Calculations on Ta migration by the interstitial mechanism in MoN (Pnma) (axes b < c < a) with RPBE on r²SCAN geometries (remark: not checked against measurements; the perfect host can distort, which makes this less sure) yield a migration energy along [100] of 2.26 eV, a 3D migration barrier of 2.53 eV, a solution energy at the highest saddle point, relative to bulk Ta of 8.82 eV, an energy of the true interstitial relative to the lowest-energy configuration, in which it occupies a host site of 1.75 eV and a migration barrier for purely interstitial diffusion, without occupying a host lattice site of 3.84 eV.
With r²SCAN+rVV10, we obtain for the band of the O-H stretch of weakly hydrogen-bonded OH bonded to Si (one mode per cell) at the reacting site before the step O-SiH2I* + H2O → O-SiH2(OH)* + HI (earlier: SiH2I2 binds at O-H and loses I as HI) on α-cristobalite SiO$_{2}$(101) surface with 4.9 single silanol groups per nm² (1.6 nm² supercell) (remark: not checked against measurements) an IR band intensity per simulation cell (electric field along the surface normal) of 130 km/mol.
With RPBE, we obtain for an isolated N adatom on W(211) (remark: the same calculation in r2SCAN+rVV10 missed its lab check on barriers) an adatom migration barrier for hopping in the most favorable direction of 0.850 eV and a hopping diffusion barrier along the second easiest direction of 1.094 eV.
With HSE06 ΔSCF on r²SCAN geometries, we obtain for the O atom (of those within 4 Å) whose 1s level changes most at an O vacancy holding one H (charge -1; with two electrons trapped on metals) in amorphous In-Ga oxide (In:Ga = 1:5) (remark: not checked against measurements; a learned potential made the glass; some sites may ionize in a larger cell; some sites aren't minima in HSE06; some sites include a lasting rearrangement of the glass; most sites are probably less stable than at charge +1) an O 1s binding energy shift scatter (1σ, 29 sites) of 0.53 eV.
With r2SCAN, we obtain for Ir on Ti's site in cubic SrTiO3 (Pm-3m) (remark: the spin is unsure) a number of unpaired electrons (q = +3) of 2, a number of unpaired electrons (q = +2) of 3, a number of unpaired electrons (q = +1) of 2, a number of unpaired electrons (q = 0) of 1, a number of unpaired electrons (q = -1) of 0.0 and a m$_{loc}$(Ir), q = +3, PAW-sphere projection of 0.99 μ_B.
With r²SCAN on r²SCAN+rVV10 geometries, we obtain for the reaction Si-H + H2 → Si-H + H2 of one molecule with one Si-H bond in silicon-rich hydrogenated amorphous silicon nitride (SiN:H) with 13% H (modelled as Si52N56H16) (at one 1.46 Å bond picked as typical, with the attacked Si bonded to 1 H, 2 N and 1 Si, and the leaving H to 1 Si) (remark: not checked against measurements; the glass is a bond-switching model) an encounter complex energy relative to the infinitely separated molecule and glass of 0.16 eV.
With r²SCAN+rVV10 on r²SCAN geometries, we obtain for an extra W atom in amorphous LaAlO3 (charge 0, mean over cells) (remark: not checked against measurements; a learned potential made the glass) an energy barrier to migrate 10 Å from the most stable site of 2.81 eV.
With harmonic transition-state theory on r²SCAN+rVV10//rev-vdW-DF2, we obtain for the reaction Co(tmeda)Cl2* → Co(tmeda)Cl* + Cl* on Co/Si-terminated CoSi(100) precovered with 2.6 N(CH3)2 per nm² (1.56 nm² cell, tmeda: tetramethylethylenediamine) (remark: the same calculation in rev-vdW-DF2 missed its lab check on clean surfaces' barriers; the energy of spin polarization is rev-vdW-DF2's; any barrier to entering the layer is left out; no saddle was found on the path; the slab's lower magnetic state isn't used; may be too fast, as any rise to the separated fragments isn't counted) a log10 of the reactive sticking coefficient at 300 °C, neglecting site blocking by the layer of 0.0.
With r²SCAN+rVV10, we obtain for TiN(111) with 1 ML NH on the next N sites and adsorbed Co(CO)$_{3}$(NO) (adsorbed without dissociation, 1.08/nm²) (remark: an idealized termination) a min. nonbonded d(Co···H), Co in adsorbate, H in surface of 2.79 Å, a largest change in Co-N bond length on adsorption of 0.027 Å and a largest change in N-O bond length on adsorption of 0.012 Å.
With RPBE//rev-vdW-DF2, we obtain for the reaction H2O* → OH* + H* on Rh(211) precovered with 7.5 O per nm² (1.07 nm² cell) an energy barrier for the surface reaction from the adsorbed initial state of 1.42 eV, an E$_{a}$ of the reverse step, with the products adsorbed apart as the reference of 1.11 eV, a saddle-point energy with respect to the gaseous reactant of 1.30 eV and a transition-state destabilization relative to the clean surface, both energies referenced to the gas (positive = less stable) of 0.66 eV.
Calculations on an O atom (bonded to 2 In, 1 Ga and 1 Zn; 2.69 Å from the defect) at an O vacancy with one H 2.3 Å away (charge -1; as H on metal; the missing O was bonded to 2 In and 1 Ga; the metals nearest to the vacant site are Ga at 1.4 Å, In at 1.8 Å, In at 2.2 Å, Ga at 3.3 Å and Zn at 3.5 Å) in amorphous InGaZnO4 (cooled at 3 K/ps) with HSE06 on r²SCAN geometries (remark: such values missed their lab check; a learned potential made the glass; metals trap two of the electrons, and in HSE06 such forms are almost never as stable as charge +1) yield a ¹⁷O NMR quadrupolar coupling parameter C_Q of -2.37 MHz.
With r²SCAN+rVV10, we obtain for the band of the antisymmetric deformation of CH3 bonded to Ga (mixed with the antisymmetric deformation of CH3 bonded to Ir; 4 modes per cell) at the reacting site after the step GaMe3 → GaMe2* + Me* on bare Ir(111) (1.0 nm² cell) (remark: such values missed their lab check in r2SCAN+rVV10; the product may have lower forms) an intensity-weighted centroid of the harmonic frequencies of 1417 1/cm and a harmonic band position after H → D exchange of 1027 1/cm.
Calculations on an O atom (bonded to 1 In, 1 Ga and 1 Zn at 1.84 to 2.20 Å) in amorphous In-Ga-Zn oxide (In:Ga:Zn = 2:3:1) (defect-free, quenched sample 6) with HSE06 on r²SCAN geometries (remark: such values missed their lab check; a learned potential made the glass) yield a ¹⁷O NMR quadrupolar coupling parameter C_Q of 4.37 MHz.
Calculations on the reaction HfH(cyclo[CCHCHCHCH])(NH)Cl* → HfH(cyclo[CCHCHCHCH])Cl* + NH* on Hf/N-terminated HfN(100) with r²SCAN+rVV10//rev-vdW-DF2 (remark: this method puts whole depositions too far uphill) yield an energy of reaction with all species adsorbed separately of 1.31 eV.
With r²SCAN+rVV10//rev-vdW-DF2, we obtain for the decomposition of adsorbed Si$_{2}$Cl$_{6}$ to adsorbed SiCl$_{2}$SiCl$_{3}$ and adsorbed Cl on silicon-terminated NbSi$_{2}$(10-12) with 13.7 preadsorbed silicon atoms per square nanometer (1.53 nm² surface supercell) (remark: the same calculation in rev-vdW-DF2 missed its lab check on clean surfaces' barriers; the layer has a lower arrangement that the search missed; it binds differently on the clean surface) a transition-state destabilization relative to the clean surface, both energies referenced to the gas (positive = less stable) of -0.16 eV.
With r²SCAN+rVV10//rev-vdW-DF2, we obtain for the reaction Ti(N(CH3)2)2Cl2* + H* → Ti(N(CH3)2)2Cl* + HCl* on Si-terminated C49-TiSi2(021) (axes a < c < b) (remark: this method puts whole depositions too far uphill) an energy of reaction with all species adsorbed separately of 1.40 eV.
With ωB97M-V/C-PCM//B3LYP-D4, we obtain for the aqueous cleavage of the Si-O bond of Si(OH)2-O in the ring Si(OH)2O(SiH2O)3 (a cluster model of SiO2) by HF with HCl (3 further explicit waters, etchant at 1 mol/L, its parts already together, an alternative to the lowest path found, associative path) (remark: this method missed its lab check) a Gibbs energy of activation at 25 °C taken as the largest increase from the reactants or any preceding minimum of 65.1 kJ mol⁻¹.
Calculations on an O atom (bonded to 4 In; 3.53 Å from the defect) at interstitial H (charge +1; as a hydroxyl; nearest metals In at 2.5 Å, In at 2.6 Å, In at 2.6 Å, In at 2.7 Å and In at 3.2 Å) in amorphous multicomponent oxide with In, Ga and Zn cations in a mole ratio of 10:1:1 with LAK on r²SCAN geometries (remark: such values missed their lab check; a learned potential made the glass; the sign means little, as η is near 1) yield a ¹⁷O NMR quadrupolar coupling parameter C_Q of -2.18 MHz.
Calculations on gaseous WCl5(NEt2) (name: pentachloro(diethylamido)tungsten) with ωB97M-V without VV10//ωB97X-D3(BJ) (remark: not checked against measurements) yield a rotationally averaged electronic polarisability in the static limit of 28.2 Å³.
Calculations on Rh$_{\mathrm{Sc}}$ in bixbyite Sc$_{2}$O$_{3}$ (Wyckoff 8a site, 6-fold coordinated by O, mean neighbour distance 2.12 Å) with r2SCAN yield a Q$_{Bader}$(Rh), q = +3 of 1.98 e, a Q$_{Bader}$(Rh), q = +2 of 1.86 e, a Q$_{Bader}$(Rh), q = +1 of 1.65 e, a Q$_{Bader}$(Rh), q = 0 of 1.36 e, a Q$_{Bader}$(Rh), q = -1 of 1.02 e and a Q$_{Bader}$(Rh), q = -2 of 0.66 e.
With DD-PBE0 on HSE06 geometries, we obtain for Os$_{\mathrm{Hf}}$ in monoclinic HfO$_{2}$ (P2$_{1}$/c) (charge -3, spin 1/2, about C1 symmetry, nucleus: Hf with 7 O at 2.06 to 2.32 Å and 1 Os at 2.62 Å, 2.62 Å from the atom with the most spin) (remark: hardly checked against measurements for such a metal; this charge is never the stable one; the isotropic part lacks core polarization) a Hf-177 isotropic HFCC of -10.8 MHz and a dipolar ¹⁷⁷Hf hyperfine coupling constant T (A∥ = a$_{iso}$ + 2T) of -0.80 MHz.
Calculations on crystalline germanium (Fd-3m) doped to 1.4×10²¹ cm⁻³ with substitutional titanium (3.12 atomic percent) (periodically repeated neutral dopants, lattice constants fixed at the undoped r2SCAN values, no SOC, L-point conduction band edge) with TASK on r²SCAN geometries (remark: not checked against measurements) yield a number of delocalized host-band carriers per dopant atom of 0.00.
Calculations on HO$_{2}$⁻-mediated Si–H bond oxidation of the Si model cluster SiH(SiH$_{3}$)$_{2}$–H in water (1 M etchant, +2 explicit H2O, multi-step oxidation) with ωB97M-V/SMD//B3LYP-D4 (remark: this method missed its lab check; the change with temperature is unreliable; probably too high, as this functional overestimates saddles with a long O-O bond) yield a Gibbs energy of activation at 80 °C taken as the largest increase from the reactants or any preceding minimum of 97.2 kJ mol⁻¹ and a log₁₀(k$_{TST}$/s⁻¹) per bond (80 °C, [etchant] = 1 M) of -1.5.
With r2SCAN, we obtain for vacancy-assisted Be migration in NiAl (Pm-3m) (on the Ni sublattice, in a pair with one Ni vacancy) a Bader charge of Be in the lowest-energy configuration of 0.15 e, a Be magnetic moment in the lowest-energy configuration of 0 μ_B, a relaxation volume in the lowest-energy state of -3.0 Å³, a shortest Be-Al distance in the lowest-energy state of 2.48 Å and a shortest Be-Ni distance in the lowest-energy state of 2.81 Å.
With r2SCAN, we obtain for a Ga atom (neighbours O at 1.83, 1.83, 1.85 and 1.93 Å; nearest metal Ga at 3.01 Å; 2.48 Å from the defect) at interstitial H (charge +1; as a hydroxyl; nearest metals Ga at 2.4 Å, Ga at 2.5 Å, Zn at 2.8 Å, In at 3.4 Å and Zn at 3.5 Å) in amorphous In-Ga-Zn oxide (In:Ga:Zn = 1:3:6) (remark: such values missed their lab check; a learned potential made the glass) a ⁷¹Ga quadrupole coupling C_Q (eQV_zz/h) of 19.1 MHz and an EFG tensor asymmetry of 0.56.
With binary-encounter-Bethe (BEB) theory on Hartree-Fock orbitals with an ωB97M-V threshold, we obtain for gaseous Si(vinyl)4 (name: tetravinylsilane) (remark: this method missed its lab check) a peak electron-impact TICS of 22.2 Å².
With HSE06 on r²SCAN geometries, we obtain for a Ga atom (bonded to 4 O; to 5 O without the defect; 2.33 Å from the defect) at an O vacancy (charge 0; the missing O was bonded to 3 Ga; nearest metals Ga at 1.4 Å, Ga at 1.7 Å, Ga at 2.3 Å, Ga at 3.0 Å and Ga at 3.6 Å) in a-Ga$_{2}$O$_{3}$ (remark: such values missed their lab check; a learned potential made the glass) a ⁷¹Ga quadrupole coupling C_Q (eQV_zz/h) of 14.5 MHz.
Calculations on Na$_{\mathrm{C}}$ in C (Fd-3m) (overall spin moment 0 μB when the defect charge is +1, 1 μB when it is 0, metastable arrangement when it is 0) with r2SCAN (remark: the spin is unsure; may be a broken-symmetry spin state; such energies were too low in their lab check) yield a vertical optical emission energy, conduction band to defect, charge +1 before capture of 3.04 eV, a vertical defect-to-conduction-band transition energy, initial charge 0 of 3.30 eV, a vertical photoluminescence energy for hole capture at charge 0 of 1.06 eV and an E$_{abs}$ for hole photoemission to the valence band from q = +1 (vertical) of 1.32 eV.
Calculations on a free-standing (100) nanofilm (thickness 1.47 nm) of Cu$_{3}$Al (Pmmn) ([010] transport at 300 K, 7 atomic layers, axes labelled so that a is shorter than b) with RPBE on rescaled r²SCAN geometries (remark: not checked against measurements) yield a width-normalized ballistic conductance at ΔE$_{F}$ = -0.2 eV of 16.5 G₀/nm, a width-normalized ballistic conductance at ΔE$_{F}$ = -0.1 eV of 16.1 G₀/nm, a width-normalized ballistic conductance at ΔE$_{F}$ = +0.1 eV of 18.0 G₀/nm and a width-normalized ballistic conductance at ΔE$_{F}$ = +0.2 eV of 17.9 G₀/nm.
With HSE06 + transition-state theory with r²SCAN prefactors, we obtain for O-vacancy defect in a-In-Sn-Zn-O of metal composition In:Sn:Zn = 1:1:1 (atomic) (site average) (remark: a learned potential made the glass; not checked against measurements) a log10 of the vacancy hop rate (s⁻¹), lowest-barrier hop, charge state +2, 100 °C of 5.0, a log10 of the vacancy hop rate (s⁻¹), lowest-barrier hop, charge state +2, 250 °C of 7.3 and a log10 of the vacancy hop rate (s⁻¹), lowest-barrier hop, charge state +2, 400 °C of 8.5.
Calculations on the Ca$_{\mathrm{Ga}}$-Zn$_{\mathrm{Ga}}$ complex in wurtzite GaN (P6$_{3}$mc) (charge -1, spin 1/2, about Cs symmetry, nucleus: Ga with 4 N at 1.91 to 1.96 Å, 3.42 Å from the atom with the most spin, mean of 2 alike) with r²SCAN on HSE06 geometries (remark: the isotropic part lacks core polarization; in a test radical the isotropic part was over 25% off the all-electron value) yield a gallium-69 contact hyperfine constant of -10.6 MHz and a Ga-69 dipolar hyperfine constant A$_{dip}$ (A∥ = A$_{iso}$ + 2A_dip) of 0.39 MHz.
Calculations on Si on Y's site next to a vacancy of O in cubic Y2O3 (Ia-3) (charge 0, spin 1/2, on the Y site with 6 O at a mean 2.28 Å, about C1 symmetry, nucleus: Y with 5 O at 2.17 to 2.33 Å, 3.95 Å from the atom with the most spin) with HSE06 (remark: this charge is never the stable one; the isotropic part lacks core polarization) yield a smallest-magnitude principal value of the ⁸⁹Y hyperfine tensor of -17.5 MHz, an yttrium-89 principal hyperfine coupling of intermediate magnitude of -17.7 MHz and a ⁸⁹Y principal hyperfine coupling constant (largest in magnitude) of -24.1 MHz.